Computed values

We ran WC on Ag3KRb2Sb2 (space group R-3m) and found that its calculated widest gap near the Fermi level is 1.344 eV and its calculated gap between filled and empty levels is 1.344 eV. We ran sX-LDA on a neutral Te vacancy in a sheet of GeTe (36-atom cell) and found that its calculated widest gap near the Fermi level is 0.295 eV and its calculated gap between filled and empty levels is 0.295 eV.